Calculated properties

crystal & case & method & remark & segregation energy at the most stable site, relative to a substitutional site in bulk TiN (negative = favorable segregation) [eV] \\
\hline
substitutional Al at the Ti site of the Σ5 (310)[001] CSL symmetric tilt boundary in rock-salt TiN & 1 solute atom per 0.57 nm² & RPBE & not checked against measurements & -0.05 \\